Computed values

Q: What does rSCAN give for Si substituting for B in CsB3H3 [Fm-3m] (1 in 24)?
A: The total magnetization of the cell is 1 μ_B and the largest local magnetic moment (spin contribution) is 0.084 μ_B.